Crystal; Space group; System; Functional; Remark; Result
porous low-k organosilicate glass (SiCOH) with two methyl groups per three Si atoms (simulated as Si27C18O45H54); -; one NO molecule, at one cell's lowest site, centred 2.82 Å from the nearest atom of the undisturbed glass, closest contact N to H 2.67 Å; rev-vdW-DF2 on r2SCAN+rVV10 geometries; "not checked against measurements; the glass is a bond-switching model; the search can miss sites where the gas takes an electron or reacts"; insertion energy (from the gas phase, negative when bound) -0.24 eV
TiSi; Pnma, no. 62; germanium incorporated on the silicon sublattice (Ge_Si); optB86b-vdW on r2SCAN geometries; not checked against measurements; Ge impurity formation energy, referenced to bulk Ge and bulk Si 0.36 eV
Ta2C; P-3m1, no. 164; osmium incorporated on the tantalum sublattice (Os_Ta), rich limits set by the pure elements or spontaneous vacancies, ignoring other compounds; r²SCAN; not checked against measurements; "heat of solution of bulk osmium at the Ta-rich limit 2.03 eV; heat of solution of bulk osmium at the C-rich limit 0.93 eV"
ScAl; Pm-3m, no. 221; yttrium incorporated on the scandium sublattice (Y_Sc), rich limits set by the pure elements or spontaneous vacancies, ignoring other compounds; RPBE on r2SCAN geometries; not checked against measurements; "heat of solution of bulk yttrium at the Sc-rich limit 0.21 eV; heat of solution of bulk yttrium at the Al-rich limit -0.65 eV"
TaC; Fm-3m; P trapped at a vacancy of Ta, P next to 3 C, including the vacancy's formation, P taken from PH3 with release of H2, removed Ta referred to the pure element; r²SCAN; not checked against measurements; "solution energy without ZPE correction 4.66 eV; dissolution energy including zero-point vibrational energy 4.48 eV"
TiSi2; Cmcm, no. 63; one S atom captured by the Ti monovacancy, S next to 8 Si, including the vacancy's formation, S taken from H2S with release of H2, removed Ti referred to the pure element; r²SCAN; not checked against measurements; "solution energy without ZPE correction 4.97 eV; dissolution energy including zero-point vibrational energy 4.88 eV"
an extra Mn atom in organosilicate glass (SiCOH) with CH2 as a quarter of its bridges; -; charge 0, mean over cells' lowest sites; PBEsol on r2SCAN geometries; "not checked against measurements; the glass is a bond-switching model"; "solution energy with respect to elemental bulk Mn 3.16 eV; E_sol vs. isolated Mn atom -1.40 eV"
W; Pm-3n, no. 223; interstitial helium (He_i), most stable site, He taken from He gas; PBEsol on rescaled r2SCAN geometries; not checked against measurements; "solution energy without ZPE correction 5.41 eV; E_sol incl. r2SCAN ZPE 5.50 eV"
TaSi2; P6222, no. 180; chromium incorporated on the tantalum sublattice (Cr_Ta), rich limits set by the pure elements or spontaneous vacancies, ignoring other compounds; r²SCAN; not checked against measurements; "heat of solution of bulk chromium at the Ta-rich limit 1.35 eV; heat of solution of bulk chromium at the Si-rich limit -0.03 eV"
an extra Ru atom in amorphous GeO2; -; charge 0, mean over cells' lowest sites; r2SCAN+rVV10 on r2SCAN geometries; "not checked against measurements; a learned potential made the glass"; "solution energy with respect to elemental bulk Ru 2.58 eV; E_sol vs. isolated Ru atom -4.09 eV"
TaN; P-6m2, no. 187; indium incorporated on the nitrogen sublattice (In_N), rich limits set by the pure elements or spontaneous vacancies, ignoring other compounds; r²SCAN; "not checked against measurements; may not be converged with the cell's size"; "heat of solution of bulk indium at the Ta-rich limit 11.20 eV; heat of solution of bulk indium at the N-rich limit 13.85 eV"
excess Mo atom in non-crystalline GeSe; -; charge +2, Fermi level at mid-gap, mean over cells' lowest sites; HSE06 on r2SCAN geometries; "not checked against measurements; a learned potential made the glass; an electronic state is unsure"; E_sol vs. isolated Mo atom -4.55 eV
Ti2AlC; P63/mmc, no. 194; beryllium incorporated on the titanium sublattice (Be_Ti); PBEsol on r2SCAN geometries; not checked against measurements; Be impurity formation energy, referenced to bulk Be and bulk Ti 2.89 eV
an extra Co atom in amorphous Sc2O3; -; charge +2, Fermi level at mid-gap, mean over cells' lowest sites; HSE06 on r2SCAN geometries; "not checked against measurements; a learned potential made the glass"; E_sol vs. isolated Co atom -3.45 eV
ZrSi2; Cmcm; interstitial Mn; optB86b-vdW on r2SCAN geometries; not checked against measurements; Mn defect formation energy (reference: elemental bulk Mn) -0.52 eV
RuSi; Pm-3m, no. 221; aluminum incorporated on the ruthenium sublattice (Al_Ru), rich limits set by the pure elements or spontaneous vacancies, ignoring other compounds; r²SCAN; "not checked against measurements; may not be converged with the cell's size"; "heat of solution of bulk aluminum at the Ru-rich limit 2.10 eV; heat of solution of bulk aluminum at the Si-rich limit 1.83 eV"
Ag interstitial in a-SiOCN with 11% H; -; charge -1, Fermi level at mid-gap, mean over cells' lowest sites; PBEsol on r2SCAN geometries; "not checked against measurements; the glass is a bond-switching model"; "solution energy with respect to elemental bulk Ag 2.36 eV; E_sol vs. isolated Ag atom -0.73 eV"
Co; Fm-3m, no. 225; P–vacancy complex, ferromagnetic, P next to 12 Co, including the vacancy's formation, P taken from P2 gas; r2SCAN on rescaled RPBE geometries; "not checked against measurements; this functional tends to overestimate metals' moments"; "solution energy without ZPE correction -1.08 eV; E_sol incl. RPBE ZPE -1.07 eV"
excess Ir atom in non-crystalline SrTiO3; -; charge 0, mean over cells' lowest sites; HSE06 on r2SCAN geometries; "not checked against measurements; a learned potential made the glass"; E_sol vs. isolated Ir atom -3.07 eV
Ti; P63/mmc, no. 194; substitutional bismuth atom (Bi_Ti); r²SCAN; not checked against measurements; Bi defect formation energy (reference: elemental bulk Bi) -0.21 eV
Ni2Si; Pnma; interstitial W; optB86b-vdW on r2SCAN geometries; "not checked against measurements; it pushes an atom of Ni off its site"; W defect formation energy (reference: elemental bulk W) 4.11 eV
NbAl3; I4/mmm, no. 139; magnesium incorporated on the niobium sublattice (Mg_Nb); r²SCAN; not checked against measurements; Mg impurity formation energy, referenced to bulk Mg and bulk Nb 2.88 eV
TiTaN2; I41/amd, no. 141; bismuth incorporated on the tantalum sublattice (Bi_Ta), an ordered alloy; RPBE on r2SCAN geometries; not checked against measurements; Bi impurity formation energy, referenced to bulk Bi and bulk Ta 6.72 eV
WN; Pm-3m; Rh on W's site, rich limits set by the pure elements or spontaneous vacancies, ignoring other compounds; r²SCAN; not checked against measurements; "heat of solution of bulk rhodium at the W-rich limit 2.02 eV; heat of solution of bulk rhodium at the N-rich limit 1.06 eV"
MoP; P-6m2, no. 187; interstitial sodium (Na_i); RPBE on r2SCAN geometries; not checked against measurements; Na defect formation energy (reference: elemental bulk Na) 7.63 eV
Au; Fm-3m, no. 225; substitutional cobalt atom (Co_Au); optB86b-vdW on r2SCAN geometries; not checked against measurements; Co defect formation energy (reference: elemental bulk Co) 0.89 eV
Ag; Fm-3m, no. 225; interstitial nitrogen (N_i), most stable site, N next to 6 Ag, N taken from N2 gas; r²SCAN; this method missed its lab check on heats of solution; "solution energy without ZPE correction 3.18 eV; dissolution energy including zero-point vibrational energy 3.18 eV"
extra Sb atom in OSG (SiCOH) with a CH3:Si ratio of 1:3; -; charge -1, Fermi level at mid-gap, mean over cells' lowest sites; r2SCAN+rVV10 on r2SCAN geometries; "not checked against measurements; the glass is a bond-switching model"; "solution energy with respect to elemental bulk Sb 3.72 eV; E_sol vs. isolated Sb atom 0.93 eV"
excess Si atom in non-crystalline TiN; -; relaxed from the largest voids, mean over sites; RPBE on r2SCAN geometries; "not checked against measurements; a learned potential made the glass; the glass settled further at some sites"; solution energy with respect to elemental bulk Si 0.71 eV
TiB2; P6/mmm, no. 191; one Cl atom captured by the B monovacancy, Cl next to 3 B and 6 Ti, including the vacancy's formation, Cl taken from HCl with release of H2, removed B referred to the pure element; r²SCAN; not checked against measurements; "solution energy without ZPE correction 9.83 eV; dissolution energy including zero-point vibrational energy 9.84 eV"
NiSi; Pnma, no. 62; vanadium incorporated on the silicon sublattice; r²SCAN; not checked against measurements; V impurity formation energy, referenced to bulk V and bulk Si 1.47 eV
Mo2C; Pbcn, no. 60; scandium incorporated on the molybdenum sublattice (Sc_Mo), rich limits set by the pure elements or spontaneous vacancies, ignoring other compounds; r²SCAN; not checked against measurements; "heat of solution of bulk scandium at the Mo-rich limit -1.08 eV; heat of solution of bulk scandium at the C-rich limit -1.33 eV"